Relaxed structures from a DFT study of these cases:
- a 2-atom Mn cluster on bare NiAl(110)
- a single Mn adatom on bare NiAl(110)
- a 3-atom Mn cluster on bare NiAl(110)
- a 4-atom Mn cluster on bare NiAl(110)
- a 5-atom Mn cluster on bare NiAl(110)
- a 6-atom Mn cluster on bare NiAl(110)

They can include metastable forms and reference structures, such as a clean host or a free molecule. Learned potentials proposed many of the starting structures, and made any amorphous part.

A slab (Al32MnNi32, net moment 5.2 μB), relaxed in r2SCAN+rVV10 with the first 32 atoms held:
65
Lattice="11.4299 0 0 -5.7149 8.0822 0 0 0 24.6" pbc="T T F"
Al 1.429 0 2
Al 4.286 0 2
Al 7.144 0 2
Al 10.001 0 2
Ni 0 2.021 2
Ni 2.858 2.021 2
Ni 5.715 2.021 2
Ni 8.572 2.021 2
Al -1.429 4.041 2
Al 1.429 4.041 2
Al 4.286 4.041 2
Al 7.144 4.041 2
Ni -2.858 6.062 2
Ni 0 6.062 2
Ni 2.858 6.062 2
Ni 5.715 6.062 2
Ni 0 0 4.021
Ni 2.858 0 4.021
Ni 5.715 0 4.021
Ni 8.572 0 4.021
Al -1.429 2.021 4.021
Al 1.429 2.021 4.021
Al 4.286 2.021 4.021
Al 7.144 2.021 4.021
Ni -2.858 4.041 4.021
Ni 0 4.041 4.021
Ni 2.858 4.041 4.021
Ni 5.715 4.041 4.021
Al -4.286 6.062 4.021
Al -1.429 6.062 4.021
Al 1.429 6.062 4.021
Al 4.286 6.062 4.021
Al 1.429 0 6.045
Al 4.294 0 6.04
Al 7.144 0 6.045
Al 9.993 0.001 6.039
Ni -0.004 2.01 6.024
Ni 2.861 2.01 6.024
Ni 5.715 2.019 6.015
Ni 8.573 2.019 6.015
Al -1.429 4.041 6.031
Al 1.428 4.043 6.037
Al 4.286 4.041 6.031
Al 7.144 4.039 6.037
Ni -2.854 6.073 6.025
Ni 0 6.064 6.015
Ni 2.857 6.063 6.015
Ni 5.712 6.073 6.024
Ni -2.84 4.021 7.942
Ni 5.698 4.021 7.941
Ni -0.017 4.061 7.941
Ni 2.874 4.062 7.941
Ni 2.869 0.001 8.001
Ni 5.718 0.001 7.955
Ni 8.57 0 7.955
Ni 11.418 0 8
Al -1.425 2.023 8.146
Al 4.283 2.023 8.144
Al 7.145 2.017 8.138
Al 1.428 2.089 8.092
Al 7.144 5.994 8.092
Al -1.432 6.06 8.145
Al 1.428 6.066 8.138
Al 4.29 6.06 8.144
Mn 1.427 0 9.915

A slab (Al32MnNi32, net moment 4.6 μB), relaxed in RPBE with the first 32 atoms held:
65
Lattice="11.4299 0 0 -5.7149 8.0822 0 0 0 24.6" pbc="T T F"
Al 1.429 0 2
Al 4.286 0 2
Al 7.144 0 2
Al 10.001 0 2
Ni 0 2.021 2
Ni 2.858 2.021 2
Ni 5.715 2.021 2
Ni 8.572 2.021 2
Al -1.429 4.041 2
Al 1.429 4.041 2
Al 4.286 4.041 2
Al 7.144 4.041 2
Ni -2.858 6.062 2
Ni 0 6.062 2
Ni 2.858 6.062 2
Ni 5.715 6.062 2
Ni 0 0 4.021
Ni 2.858 0 4.021
Ni 5.715 0 4.021
Ni 8.572 0 4.021
Al -1.429 2.021 4.021
Al 1.429 2.021 4.021
Al 4.286 2.021 4.021
Al 7.144 2.021 4.021
Ni -2.858 4.041 4.021
Ni 0 4.041 4.021
Ni 2.858 4.041 4.021
Ni 5.715 4.041 4.021
Al -4.286 6.062 4.021
Al -1.429 6.062 4.021
Al 1.429 6.062 4.021
Al 4.286 6.062 4.021
Al 1.429 0 6.126
Al 4.295 0 6.119
Al 7.144 0 6.126
Al 9.992 0 6.119
Ni -0.002 2.01 6.089
Ni 2.859 2.01 6.089
Ni 5.716 2.02 6.075
Ni 8.571 2.02 6.075
Al -1.429 4.041 6.11
Al 1.429 4.041 6.115
Al 4.286 4.041 6.11
Al 7.144 4.042 6.116
Ni -2.855 6.073 6.089
Ni 0.001 6.063 6.075
Ni 2.856 6.063 6.075
Ni 5.713 6.073 6.089
Ni 5.719 0 8.109
Ni 8.568 0 8.109
Ni -2.842 4.024 8.092
Ni 5.7 4.024 8.092
Ni -0.015 4.059 8.092
Ni 2.873 4.059 8.092
Ni 2.875 0.001 8.155
Ni 11.411 0 8.155
Al 1.429 2.079 8.247
Al 7.144 6.004 8.247
Al -1.428 2.023 8.292
Al 4.285 2.023 8.291
Al 7.144 2.018 8.287
Al -1.429 6.06 8.292
Al 1.429 6.065 8.287
Al 4.287 6.06 8.291
Mn 1.428 0 10.102

A slab (Al32Mn2Ni32, net moment 10 μB), relaxed in r2SCAN+rVV10 with the first 32 atoms held:
66
Lattice="11.4299 0 0 -5.7149 8.0822 0 0 0 24.6" pbc="T T F"
Al 1.429 0 2
Al 4.286 0 2
Al 7.144 0 2
Al 10.001 0 2
Ni 0 2.021 2
Ni 2.858 2.021 2
Ni 5.715 2.021 2
Ni 8.572 2.021 2
Al -1.429 4.041 2
Al 1.429 4.041 2
Al 4.286 4.041 2
Al 7.144 4.041 2
Ni -2.858 6.062 2
Ni 0 6.062 2
Ni 2.858 6.062 2
Ni 5.715 6.062 2
Ni 0 0 4.021
Ni 2.858 0 4.021
Ni 5.715 0 4.021
Ni 8.572 0 4.021
Al -1.429 2.021 4.021
Al 1.429 2.021 4.021
Al 4.286 2.021 4.021
Al 7.144 2.021 4.021
Ni -2.858 4.041 4.021
Ni 0 4.041 4.021
Ni 2.858 4.041 4.021
Ni 5.715 4.041 4.021
Al -4.286 6.062 4.021
Al -1.429 6.062 4.021
Al 1.429 6.062 4.021
Al 4.286 6.062 4.021
Al 1.422 0 6.036
Al 10.008 0 6.037
Ni 0 2.016 6.018
Ni 2.853 2.006 6.018
Ni 5.715 2.011 6.026
Ni 8.577 2.006 6.018
Al -1.431 4.04 6.026
Al 1.431 4.04 6.026
Al 4.284 4.043 6.026
Al 7.146 4.043 6.026
Ni -2.862 6.077 6.018
Ni 0 6.072 6.025
Ni 2.862 6.077 6.018
Ni 5.715 6.067 6.018
Al 4.291 0 6.057
Al 7.139 0 6.057
Ni -2.857 4.041 7.933
Ni 0 4.011 7.933
Ni 2.857 4.041 7.933
Ni 5.715 4.072 7.933
Ni 0 0 7.952
Ni 2.837 0 8.002
Ni 8.593 0 8.002
Ni 5.715 0 8.109
Al 1.434 2.02 8.141
Al 9.996 2.02 8.141
Al 4.281 2.082 8.09
Al 7.149 2.082 8.09
Al -1.434 6.001 8.09
Al 1.434 6.001 8.09
Al -4.281 6.063 8.141
Al 4.281 6.063 8.141
Mn 4.175 0 9.987
Mn 7.254 0 9.987

A slab (Al32Mn2Ni32, net moment 9.2 μB), relaxed in RPBE with the first 32 atoms held:
66
Lattice="11.4299 0 0 -5.7149 8.0822 0 0 0 24.6" pbc="T T F"
Al 1.429 0 2
Al 4.286 0 2
Al 7.144 0 2
Al 10.001 0 2
Ni 0 2.021 2
Ni 2.858 2.021 2
Ni 5.715 2.021 2
Ni 8.572 2.021 2
Al -1.429 4.041 2
Al 1.429 4.041 2
Al 4.286 4.041 2
Al 7.144 4.041 2
Ni -2.858 6.062 2
Ni 0 6.062 2
Ni 2.858 6.062 2
Ni 5.715 6.062 2
Ni 0 0 4.021
Ni 2.858 0 4.021
Ni 5.715 0 4.021
Ni 8.572 0 4.021
Al -1.429 2.021 4.021
Al 1.429 2.021 4.021
Al 4.286 2.021 4.021
Al 7.144 2.021 4.021
Ni -2.858 4.041 4.021
Ni 0 4.041 4.021
Ni 2.858 4.041 4.021
Ni 5.715 4.041 4.021
Al -4.286 6.062 4.021
Al -1.429 6.062 4.021
Al 1.429 6.062 4.021
Al 4.286 6.062 4.021
Al 1.419 0 6.113
Al 4.289 0 6.141
Al 7.141 0 6.142
Al 10.011 0 6.113
Ni 0 2.021 6.079
Ni 2.853 2.007 6.087
Ni 5.715 2.01 6.098
Ni 8.576 2.007 6.087
Al -1.431 4.042 6.104
Al 1.431 4.042 6.104
Al 4.284 4.04 6.105
Al 7.146 4.04 6.105
Ni -2.861 6.075 6.086
Ni 0 6.073 6.098
Ni 2.861 6.075 6.087
Ni 5.715 6.062 6.08
Ni 0 0 8.105
Ni -2.857 4.041 8.084
Ni 0 4.02 8.084
Ni 2.857 4.042 8.084
Ni 5.715 4.063 8.084
Ni 2.813 0 8.153
Ni 8.617 0 8.154
Al 4.278 2.068 8.247
Al 7.152 2.068 8.247
Al -1.437 6.014 8.247
Al 1.437 6.014 8.246
Ni 5.715 0 8.274
Al -1.427 2.025 8.294
Al 1.427 2.025 8.295
Al 4.288 6.058 8.295
Al 7.142 6.058 8.295
Mn 4.168 0 10.165
Mn 7.262 0.001 10.165

A slab (Al32Mn3Ni32, net moment 4.4 μB), relaxed in r2SCAN+rVV10 with the first 32 atoms held:
67
Lattice="11.4299 0 0 -5.7149 8.0822 0 0 0 24.6" pbc="T T F"
Al 1.429 0 2
Al 4.286 0 2
Al 7.144 0 2
Al 10.001 0 2
Ni 0 2.021 2
Ni 2.858 2.021 2
Ni 5.715 2.021 2
Ni 8.572 2.021 2
Al -1.429 4.041 2
Al 1.429 4.041 2
Al 4.286 4.041 2
Al 7.144 4.041 2
Ni -2.858 6.062 2
Ni 0 6.062 2
Ni 2.858 6.062 2
Ni 5.715 6.062 2
Ni 0 0 4.021
Ni 2.858 0 4.021
Ni 5.715 0 4.021
Ni 8.572 0 4.021
Al -1.429 2.021 4.021
Al 1.429 2.021 4.021
Al 4.286 2.021 4.021
Al 7.144 2.021 4.021
Ni -2.858 4.041 4.021
Ni 0 4.041 4.021
Ni 2.858 4.041 4.021
Ni 5.715 4.041 4.021
Al -4.286 6.062 4.021
Al -1.429 6.062 4.021
Al 1.429 6.062 4.021
Al 4.286 6.062 4.021
Ni -0.018 2.007 6.019
Ni 2.85 2.011 6.023
Ni 5.738 2.01 6.009
Ni 8.573 2.006 6.027
Al -1.431 4.037 6.04
Al 1.425 4.042 6.038
Al 4.288 4.04 6.033
Al 7.15 4.036 6.041
Ni 2.854 6.049 6.036
Ni -2.854 6.061 6.027
Ni 0.001 6.06 6.036
Ni 5.713 6.056 6.031
Al -4.297 8.068 6.034
Al -1.414 8.07 6.03
Al 4.279 8.07 6.043
Al 1.429 8.069 6.051
Al 1.384 2.042 8.038
Al 4.329 2.05 7.994
Ni -0.017 4.034 7.951
Ni 5.735 4.042 7.957
Ni 8.573 4.002 7.957
Ni 2.861 4.053 8.002
Ni -2.847 8.031 7.973
Ni 5.71 8.04 8.006
Ni -0.011 8.058 8.03
Ni 2.858 8.065 7.965
Al 7.153 6.016 8.144
Al 7.142 1.997 8.154
Al 10.003 1.996 8.155
Al -1.427 6.011 8.158
Al 1.418 6.051 8.164
Al 4.284 6.05 8.154
Mn 1.454 0.282 10.008
Mn 4.209 0.299 10.031
Mn 2.812 2.758 10.126

A slab (Al32Mn3Ni32, net moment 15.1 μB), relaxed in r2SCAN+rVV10 with the first 32 atoms held:
67
Lattice="11.4299 0 0 -5.7149 8.0822 0 0 0 24.6" pbc="T T F"
Al 1.429 0 2
Al 4.286 0 2
Al 7.144 0 2
Al 10.001 0 2
Ni 0 2.021 2
Ni 2.858 2.021 2
Ni 5.715 2.021 2
Ni 8.572 2.021 2
Al -1.429 4.041 2
Al 1.429 4.041 2
Al 4.286 4.041 2
Al 7.144 4.041 2
Ni -2.858 6.062 2
Ni 0 6.062 2
Ni 2.858 6.062 2
Ni 5.715 6.062 2
Ni 0 0 4.021
Ni 2.858 0 4.021
Ni 5.715 0 4.021
Ni 8.572 0 4.021
Al -1.429 2.021 4.021
Al 1.429 2.021 4.021
Al 4.286 2.021 4.021
Al 7.144 2.021 4.021
Ni -2.858 4.041 4.021
Ni 0 4.041 4.021
Ni 2.858 4.041 4.021
Ni 5.715 4.041 4.021
Al -4.286 6.062 4.021
Al -1.429 6.062 4.021
Al 1.429 6.062 4.021
Al 4.286 6.062 4.021
Al 1.424 0.012 6.037
Al 4.293 0.004 6.035
Al 7.142 0.001 6.047
Ni -0.001 2.019 6.04
Ni 2.856 2.017 6.027
Ni 5.718 2.021 6.034
Ni 8.57 2.013 6.039
Al -1.425 4.042 6.033
Al 1.427 4.045 6.039
Al 4.279 4.037 6.03
Al 7.147 4.032 6.025
Ni -2.836 6.065 6.021
Ni 0.001 6.067 6.032
Ni 2.854 6.073 6.033
Ni 5.696 6.06 6.021
Al 10.003 0.005 6.052
Ni 2.872 0.035 7.99
Ni 2.85 4.037 7.952
Ni 5.716 4.002 7.981
Ni 8.567 4.042 7.982
Ni 0.006 4.075 7.955
Al -4.285 6.073 7.966
Ni -0.012 8.075 7.962
Ni 2.859 8.073 8.02
Ni 0.001 0.052 8.075
Al -1.438 2.087 8.115
Al 4.293 6.004 8.104
Al 4.285 2.022 8.153
Al 7.153 1.991 8.158
Al 1.431 2.066 8.154
Al -1.449 6.07 8.166
Al 1.435 6.064 8.156
Mn 7.133 4.404 9.943
Mn -4.196 7.701 9.991
Mn 4.226 8.078 9.992

A slab (Al32Mn3Ni32, net moment 5.7 μB), relaxed in r2SCAN+rVV10 with the first 32 atoms held:
67
Lattice="11.4299 0 0 -5.7149 8.0822 0 0 0 24.6" pbc="T T F"
Al 1.429 0 2
Al 4.286 0 2
Al 7.144 0 2
Al 10.001 0 2
Ni 0 2.021 2
Ni 2.858 2.021 2
Ni 5.715 2.021 2
Ni 8.572 2.021 2
Al -1.429 4.041 2
Al 1.429 4.041 2
Al 4.286 4.041 2
Al 7.144 4.041 2
Ni -2.858 6.062 2
Ni 0 6.062 2
Ni 2.858 6.062 2
Ni 5.715 6.062 2
Ni 0 0 4.021
Ni 2.858 0 4.021
Ni 5.715 0 4.021
Ni 8.572 0 4.021
Al -1.429 2.021 4.021
Al 1.429 2.021 4.021
Al 4.286 2.021 4.021
Al 7.144 2.021 4.021
Ni -2.858 4.041 4.021
Ni 0 4.041 4.021
Ni 2.858 4.041 4.021
Ni 5.715 4.041 4.021
Al -4.286 6.062 4.021
Al -1.429 6.062 4.021
Al 1.429 6.062 4.021
Al 4.286 6.062 4.021
Al 1.434 0 6.039
Al 4.281 0.001 6.04
Ni 0 2.01 6.024
Ni 2.858 2.016 6.027
Ni 5.716 2.01 6.024
Ni 8.572 2.015 6.029
Al -1.428 4.045 6.033
Al 1.428 4.038 6.033
Al 4.287 4.038 6.033
Al 7.143 4.045 6.033
Ni -2.858 6.067 6.026
Ni 0 6.074 6.024
Ni 2.858 6.068 6.029
Ni 5.715 6.074 6.024
Al 7.153 0.001 6.055
Al 9.992 0 6.055
Ni -0.001 4.042 7.943
Ni 2.856 4.009 7.945
Ni 5.716 4.042 7.938
Ni -2.856 4.075 7.946
Ni 0.004 0 7.997
Ni 2.857 0.001 7.962
Ni 5.711 0.002 7.997
Ni 8.573 0.002 8.097
Al -1.433 2.072 8.112
Al 7.146 2.076 8.113
Al 1.433 6.011 8.111
Al 4.284 6.008 8.113
Al 1.419 2.017 8.151
Al 4.3 2.019 8.154
Al -1.419 6.068 8.152
Al 7.131 6.065 8.154
Mn 6.984 0.011 10.049
Mn 4.446 8.07 10.049
Mn 2.857 8.043 12.148

A slab (Al32Mn3Ni32, net moment 4.3 μB), relaxed in r2SCAN+rVV10 with the first 32 atoms held:
67
Lattice="11.4299 0 0 -5.7149 8.0822 0 0 0 24.6" pbc="T T F"
Al 1.429 0 2
Al 4.286 0 2
Al 7.144 0 2
Al 10.001 0 2
Ni 0 2.021 2
Ni 2.858 2.021 2
Ni 5.715 2.021 2
Ni 8.572 2.021 2
Al -1.429 4.041 2
Al 1.429 4.041 2
Al 4.286 4.041 2
Al 7.144 4.041 2
Ni -2.858 6.062 2
Ni 0 6.062 2
Ni 2.858 6.062 2
Ni 5.715 6.062 2
Ni 0 0 4.021
Ni 2.858 0 4.021
Ni 5.715 0 4.021
Ni 8.572 0 4.021
Al -1.429 2.021 4.021
Al 1.429 2.021 4.021
Al 4.286 2.021 4.021
Al 7.144 2.021 4.021
Ni -2.858 4.041 4.021
Ni 0 4.041 4.021
Ni 2.858 4.041 4.021
Ni 5.715 4.041 4.021
Al -4.286 6.062 4.021
Al -1.429 6.062 4.021
Al 1.429 6.062 4.021
Al 4.286 6.062 4.021
Ni 0 2.016 6.029
Ni 2.854 2.006 6.03
Ni 5.713 2.012 6.028
Ni 8.577 2.016 6.019
Al -1.415 4.03 6.027
Al 4.278 4.025 6.039
Al 7.133 4.025 6.03
Ni -2.865 6.048 6.023
Ni 0.024 6.049 6.002
Ni 2.858 6.043 6.024
Ni 5.696 6.042 6.013
Al -4.291 8.078 6.038
Al -1.426 8.078 6.03
Al 1.436 8.074 6.037
Al 4.285 8.073 6.039
Al 1.428 4.027 6.052
Ni 0.026 8.08 7.944
Ni 2.862 0.005 7.995
Ni -0.027 4.014 8.023
Ni 2.857 4.019 7.958
Ni 5.712 3.992 7.993
Ni 8.584 3.979 7.968
Al -1.38 6.094 7.996
Al 7.096 6.076 8.029
Ni 2.861 8.039 7.952
Ni 5.697 8.074 7.954
Al 4.286 2.005 8.144
Al 7.151 1.969 8.139
Al 1.426 6.034 8.144
Al 4.287 6.03 8.145
Al 1.422 2.009 8.15
Al 10.001 1.965 8.151
Mn -1.531 4.348 10.031
Mn 7.135 4.321 10.004
Mn -2.917 6.817 10.124

A slab (Al32Mn3Ni32, net moment 5.5 μB), relaxed in r2SCAN+rVV10 with the first 32 atoms held:
67
Lattice="11.4299 0 0 -5.7149 8.0822 0 0 0 24.6" pbc="T T F"
Al 1.429 0 2
Al 4.286 0 2
Al 7.144 0 2
Al 10.001 0 2
Ni 0 2.021 2
Ni 2.858 2.021 2
Ni 5.715 2.021 2
Ni 8.572 2.021 2
Al -1.429 4.041 2
Al 1.429 4.041 2
Al 4.286 4.041 2
Al 7.144 4.041 2
Ni -2.858 6.062 2
Ni 0 6.062 2
Ni 2.858 6.062 2
Ni 5.715 6.062 2
Ni 0 0 4.021
Ni 2.858 0 4.021
Ni 5.715 0 4.021
Ni 8.572 0 4.021
Al -1.429 2.021 4.021
Al 1.429 2.021 4.021
Al 4.286 2.021 4.021
Al 7.144 2.021 4.021
Ni -2.858 4.041 4.021
Ni 0 4.041 4.021
Ni 2.858 4.041 4.021
Ni 5.715 4.041 4.021
Al -4.286 6.062 4.021
Al -1.429 6.062 4.021
Al 1.429 6.062 4.021
Al 4.286 6.062 4.021
Al 7.141 -0.001 6.035
Al 10.004 -0.001 6.035
Ni -0.005 2.02 6.031
Ni 2.857 2.027 6.031
Ni 5.72 2.02 6.031
Ni 8.572 2.008 6.029
Al -1.435 4.029 6.042
Al 1.422 4.03 6.04
Al 4.293 4.03 6.041
Al 7.15 4.029 6.043
Ni -2.857 6.05 6.019
Ni -0.025 6.047 6.003
Ni 5.74 6.047 6.003
Ni 2.857 6.054 6.014
Al -4.284 8.081 6.037
Al -1.431 8.081 6.037
Ni 0.018 0.002 7.949
Ni 5.697 0.002 7.949
Ni -2.858 8.051 7.948
Ni -0.009 4.017 8.01
Ni 2.857 4.008 8.042
Ni 5.724 4.017 8.01
Ni 8.572 4.025 7.956
Al 1.368 6.09 7.996
Al 4.347 6.09 7.996
Ni 2.858 8.073 8.011
Al 1.425 1.971 8.14
Al 4.29 1.971 8.14
Al -1.434 6.045 8.142
Al 7.149 6.045 8.142
Al 7.146 2.008 8.151
Al 9.999 2.008 8.151
Mn 1.414 4.28 10.012
Mn 4.301 4.279 10.012
Mn 2.857 6.717 10.13

A slab (Al32Mn3Ni32, net moment 5.3 μB), relaxed in r2SCAN+rVV10 with the first 32 atoms held:
67
Lattice="11.4299 0 0 -5.7149 8.0822 0 0 0 24.6" pbc="T T F"
Al 1.429 0 2
Al 4.286 0 2
Al 7.144 0 2
Al 10.001 0 2
Ni 0 2.021 2
Ni 2.858 2.021 2
Ni 5.715 2.021 2
Ni 8.572 2.021 2
Al -1.429 4.041 2
Al 1.429 4.041 2
Al 4.286 4.041 2
Al 7.144 4.041 2
Ni -2.858 6.062 2
Ni 0 6.062 2
Ni 2.858 6.062 2
Ni 5.715 6.062 2
Ni 0 0 4.021
Ni 2.858 0 4.021
Ni 5.715 0 4.021
Ni 8.572 0 4.021
Al -1.429 2.021 4.021
Al 1.429 2.021 4.021
Al 4.286 2.021 4.021
Al 7.144 2.021 4.021
Ni -2.858 4.041 4.021
Ni 0 4.041 4.021
Ni 2.858 4.041 4.021
Ni 5.715 4.041 4.021
Al -4.286 6.062 4.021
Al -1.429 6.062 4.021
Al 1.429 6.062 4.021
Al 4.286 6.062 4.021
Al 1.434 0 6.038
Al 4.281 0.001 6.038
Ni 0 2.009 6.021
Ni 2.858 2.015 6.024
Ni 5.716 2.009 6.021
Ni 8.572 2.015 6.025
Al -1.428 4.045 6.031
Al 1.427 4.038 6.032
Al 4.287 4.038 6.032
Al 7.143 4.045 6.032
Ni -2.858 6.068 6.024
Ni 0 6.074 6.021
Ni 2.858 6.069 6.025
Ni 5.715 6.074 6.021
Al 7.154 0.001 6.054
Al 9.991 0 6.053
Ni -0.001 4.042 7.939
Ni 2.857 4.008 7.942
Ni 5.716 4.042 7.937
Ni -2.856 4.076 7.942
Ni 0.002 0.001 7.993
Ni 2.857 0.001 7.957
Ni 5.713 0.001 7.993
Ni 8.573 0.002 8.097
Al 1.418 2.016 8.146
Al 4.299 2.017 8.147
Al -1.432 2.074 8.107
Al 7.146 2.075 8.107
Al 1.433 6.01 8.106
Al 4.284 6.008 8.106
Al -1.418 6.068 8.146
Al 7.131 6.067 8.147
Mn 6.983 0.005 10.043
Mn 4.447 8.075 10.043
Mn 2.857 8.036 12.149

A slab (Al32Mn3Ni32, net moment 4.7 μB), relaxed in RPBE with the first 32 atoms held:
67
Lattice="11.4299 0 0 -5.7149 8.0822 0 0 0 24.6" pbc="T T F"
Al 1.429 0 2
Al 4.286 0 2
Al 7.144 0 2
Al 10.001 0 2
Ni 0 2.021 2
Ni 2.858 2.021 2
Ni 5.715 2.021 2
Ni 8.572 2.021 2
Al -1.429 4.041 2
Al 1.429 4.041 2
Al 4.286 4.041 2
Al 7.144 4.041 2
Ni -2.858 6.062 2
Ni 0 6.062 2
Ni 2.858 6.062 2
Ni 5.715 6.062 2
Ni 0 0 4.021
Ni 2.858 0 4.021
Ni 5.715 0 4.021
Ni 8.572 0 4.021
Al -1.429 2.021 4.021
Al 1.429 2.021 4.021
Al 4.286 2.021 4.021
Al 7.144 2.021 4.021
Ni -2.858 4.041 4.021
Ni 0 4.041 4.021
Ni 2.858 4.041 4.021
Ni 5.715 4.041 4.021
Al -4.286 6.062 4.021
Al -1.429 6.062 4.021
Al 1.429 6.062 4.021
Al 4.286 6.062 4.021
Al 1.431 0.002 6.117
Al 4.284 0.002 6.117
Ni -0.007 2.02 6.098
Ni 2.858 2.028 6.103
Ni 5.722 2.02 6.098
Ni 8.572 2.007 6.093
Al -1.436 4.031 6.122
Al 1.421 4.03 6.124
Al 4.294 4.03 6.124
Al 7.151 4.031 6.122
Ni -0.021 6.05 6.068
Ni 5.736 6.05 6.068
Ni -2.857 6.054 6.082
Ni 2.857 6.052 6.083
Al 1.429 8.08 6.118
Al 4.286 8.08 6.118
Ni 0.02 0.002 8.103
Ni 5.695 0.002 8.103
Ni 8.572 4.024 8.11
Al 1.367 6.079 8.138
Al 4.348 6.079 8.138
Ni -2.858 8.058 8.101
Ni -0.027 4.014 8.171
Ni 2.857 4.007 8.204
Ni 5.742 4.014 8.171
Ni 2.858 8.068 8.187
Al 1.423 1.981 8.295
Al 4.291 1.981 8.295
Al 7.15 2.003 8.303
Al 9.995 2.004 8.303
Al -4.277 6.048 8.296
Al -1.438 6.048 8.296
Mn 1.414 4.303 10.199
Mn 4.301 4.303 10.199
Mn 2.857 6.614 10.288

A slab (Al32Mn3Ni32, net moment 4.7 μB), relaxed in RPBE with the first 32 atoms held:
67
Lattice="11.4299 0 0 -5.7149 8.0822 0 0 0 24.6" pbc="T T F"
Al 1.429 0 2
Al 4.286 0 2
Al 7.144 0 2
Al 10.001 0 2
Ni 0 2.021 2
Ni 2.858 2.021 2
Ni 5.715 2.021 2
Ni 8.572 2.021 2
Al -1.429 4.041 2
Al 1.429 4.041 2
Al 4.286 4.041 2
Al 7.144 4.041 2
Ni -2.858 6.062 2
Ni 0 6.062 2
Ni 2.858 6.062 2
Ni 5.715 6.062 2
Ni 0 0 4.021
Ni 2.858 0 4.021
Ni 5.715 0 4.021
Ni 8.572 0 4.021
Al -1.429 2.021 4.021
Al 1.429 2.021 4.021
Al 4.286 2.021 4.021
Al 7.144 2.021 4.021
Ni -2.858 4.041 4.021
Ni 0 4.041 4.021
Ni 2.858 4.041 4.021
Ni 5.715 4.041 4.021
Al -4.286 6.062 4.021
Al -1.429 6.062 4.021
Al 1.429 6.062 4.021
Al 4.286 6.062 4.021
Al 1.432 0.001 6.119
Al 4.283 0.001 6.12
Al 7.149 0.001 6.135
Al 9.996 0.001 6.135
Ni 0 2.009 6.084
Ni 2.857 2.016 6.083
Ni 5.715 2.009 6.084
Ni 8.573 2.015 6.089
Al -1.427 4.044 6.108
Al 1.427 4.039 6.108
Al 4.288 4.039 6.108
Al 7.142 4.044 6.108
Ni -2.857 6.067 6.083
Ni 0 6.074 6.084
Ni 2.857 6.069 6.089
Ni 5.715 6.074 6.084
Ni 2.857 0.001 8.106
Ni 0 4.042 8.085
Ni 2.857 4.013 8.086
Ni 5.715 4.042 8.085
Ni -2.857 4.071 8.086
Ni 0.007 0.001 8.161
Ni 5.708 0.001 8.161
Ni 8.573 0.001 8.241
Al 1.421 2.018 8.294
Al 4.294 2.018 8.294
Al -1.429 2.066 8.256
Al 7.144 2.066 8.255
Al 1.43 6.017 8.255
Al 4.285 6.017 8.255
Al -1.421 6.066 8.294
Al 7.136 6.066 8.294
Mn 1.325 8.081 10.229
Mn 4.39 8.08 10.229
Mn 2.858 8.04 12.33

A slab (Al32Mn4Ni32, net moment 1 μB), relaxed in r2SCAN+rVV10 with the first 32 atoms held:
68
Lattice="11.4299 0 0 -5.7149 8.0822 0 0 0 24.6" pbc="T T F"
Al 1.429 0 2
Al 4.286 0 2
Al 7.144 0 2
Al 10.001 0 2
Ni 0 2.021 2
Ni 2.858 2.021 2
Ni 5.715 2.021 2
Ni 8.572 2.021 2
Al -1.429 4.041 2
Al 1.429 4.041 2
Al 4.286 4.041 2
Al 7.144 4.041 2
Ni -2.858 6.062 2
Ni 0 6.062 2
Ni 2.858 6.062 2
Ni 5.715 6.062 2
Ni 0 0 4.021
Ni 2.858 0 4.021
Ni 5.715 0 4.021
Ni 8.572 0 4.021
Al -1.429 2.021 4.021
Al 1.429 2.021 4.021
Al 4.286 2.021 4.021
Al 7.144 2.021 4.021
Ni -2.858 4.041 4.021
Ni 0 4.041 4.021
Ni 2.858 4.041 4.021
Ni 5.715 4.041 4.021
Al -4.286 6.062 4.021
Al -1.429 6.062 4.021
Al 1.429 6.062 4.021
Al 4.286 6.062 4.021
Ni 0.005 2.01 6.037
Ni 2.836 2.013 6.015
Ni 5.698 2.021 5.994
Ni 8.596 2.026 6.02
Al -1.407 4.041 6.027
Al 7.133 4.049 6.032
Al 4.28 4.052 6.041
Ni -2.853 6.053 6.035
Ni 0.006 6.067 6.045
Ni 2.853 6.067 6.043
Ni 5.712 6.057 6.044
Al -4.283 8.07 6.045
Al -1.435 8.072 6.044
Al 1.438 8.077 6.032
Al 4.286 8.075 6.049
Al 1.427 4.043 6.052
Al 7.125 2.038 7.96
Al 4.242 2.058 8.001
Ni -0.007 4.013 7.978
Ni -2.825 4.055 7.958
Ni 2.837 4.052 7.967
Ni 5.711 4.07 8.025
Ni 0.014 8.04 8.013
Ni -5.696 8.068 7.963
Ni -2.853 8.065 8.031
Ni 2.85 8.064 8.02
Al 10.007 1.982 8.142
Al 1.438 2.009 8.161
Al -1.429 6.033 8.154
Al 1.429 6.029 8.179
Al -4.273 6.061 8.171
Al 4.282 6.066 8.161
Mn 4.387 0.298 10.021
Mn 7.218 0.439 10.063
Mn 5.658 2.765 10.168
Mn 8.296 3.161 10.164
